Computed values

Crystal & Symmetry & Functional & Calculated direct band gap [eV] \\
\hline
InGa$_{2}$Al$_{2}$As$_{5}$ & Cm, monoclinic & HSE06@PBE & 1.497 \\